First-principles data

Pt4ThLaSi4 in C2/m, #12 by hybrid DFT (HSE06) => density of states within about 0.4 eV of the Fermi level 0.415 states/eV per atom
VWGeSi3 in Amm2, neutral Ge-on-Si antisite (next to 3 Ge, 2 Si, 2 V and 3 W), 36-atom cell by DFT (r2SCAN) => density of states within about 0.4 eV of the Fermi level 0.313 states/eV per atom
Al2AuPtCa in P4/nmm, #129, neutral aluminum vacancy (5-fold site), supercell of 30 atoms by hybrid DFT (HSE06) => density of states within about 0.4 eV of the Fermi level 0.406 states/eV per atom
LaSrAs2O8 in I-4, #82, silicon incorporated on the arsenic sublattice (site 1 of 2), 1 in every 4 substituted by OFR2 => density of states within about 0.4 eV of the Fermi level 0.744 states/eV per atom
ZnZr2N in R-3m, #166, hafnium incorporated on the zirconium sublattice, 1 in every 14 substituted by DFT (PBEsol) => density of states within about 0.4 eV of the Fermi level 0.492 states/eV per atom
BaMg6Sn2 in P4/mmm by MS1 => density of states within about 0.4 eV of the Fermi level 0.328 states/eV per atom
Mo3Ti5C2N2 in C2, #5, phosphorus incorporated on the carbon sublattice (next to 3 Mo and 3 Ti), 1 in every 6 substituted by BEEF-vdW => density of states within about 0.4 eV of the Fermi level 0.709 states/eV per atom
Y2Pd4CuGa3 in C222 by DFT (PBEsol) (remark: doubtful: it relaxed to a cell whose proportions differ from the given one's by over 8%) => density of states within about 0.4 eV of the Fermi level 0.509 states/eV per atom
Rh2Mo in P21/m, #11 by BEEF-vdW => density of states within about 0.4 eV of the Fermi level 0.813 states/eV per atom
LuFe4Cu3O12 in Im-3, neutral O vacancy, 40-atom cell by DFT (r2SCAN) (remark: doubtful) => density of states within about 0.4 eV of the Fermi level 0.244 states/eV per atom, spin polarisation near the Fermi level -1.13 %, net spin moment of the cell 29.87 μB, largest spin moment on one atom 3.697 μB
A15 IrNb3, tungsten incorporated on the iridium sublattice, 1 in every 8 substituted by DFT (r2SCAN) => density of states within about 0.4 eV of the Fermi level 0.671 states/eV per atom
NbZrHf2N4 in Pmm2, #25 by hybrid DFT (HSE06) => density of states within about 0.4 eV of the Fermi level 0.271 states/eV per atom
ordered SnS1.5Te0.5 in Pm, #6, bismuth incorporated on the tin sublattice (site 2 of 4), 1 in every 8 substituted by rVV10 => density of states within about 0.4 eV of the Fermi level 0.308 states/eV per atom
InB4P5 in Cm, neutral In-on-P antisite (next to 3 B), 30-atom cell by SG4 => density of states within about 0.4 eV of the Fermi level 0.125 states/eV per atom
Al2Co3Mn in P4/mmm, #123, germanium incorporated on the aluminum sublattice, 1 in every 8 substituted by DFT (PBEsol) => density of states within about 0.4 eV of the Fermi level 0.601 states/eV per atom, spin polarisation near the Fermi level 58.08 %, net spin moment of the cell 17.81 μB, largest spin moment on one atom 2.708 μB
Sn2Tl3AlLa3 in Cm, #8 by DFT (PBEsol) => density of states within about 0.4 eV of the Fermi level 0.371 states/eV per atom, energy of mixing from La3Tl4Sn2 and La3Al4Sn2 in the C2/m structure 26.06 meV/atom
Zr2Hf8C7N in Cc, #9, far configuration by hybrid DFT (HSE06) => density of states within about 0.4 eV of the Fermi level 0.247 states/eV per atom
NbAuAl in I4mm, neutral Al vacancy, 27-atom cell by DFT (r2SCAN) => density of states within about 0.4 eV of the Fermi level 0.445 states/eV per atom
Sn2CdTe3 in I4/mmm, #139 by hybrid DFT (HSE06) => density of states within about 0.4 eV of the Fermi level 0.142 states/eV per atom
MoW8 in I4/mmm, #139 by optB88-vdW => density of states within about 0.4 eV of the Fermi level 0.542 states/eV per atom
Pt7Cu in Fm-3m, Ag substituting for Cu, 1 in 4 by AM05 => density of states within about 0.4 eV of the Fermi level 1.179 states/eV per atom
ordered Hf0.5Zr0.5V2 in F-43m, #216 by MS-B86bl => density of states within about 0.4 eV of the Fermi level 1.975 states/eV per atom
NiYLa2 in P4mm, #99, iron incorporated on the nickel sublattice, 1 in every 8 substituted by BEEF-vdW => density of states within about 0.4 eV of the Fermi level 1.349 states/eV per atom
InTi4MgN2 in P-6m2, #187, oxygen incorporated on the nitrogen sublattice, 1 in every 8 substituted by hybrid DFT (HSE06) => density of states within about 0.4 eV of the Fermi level 0.400 states/eV per atom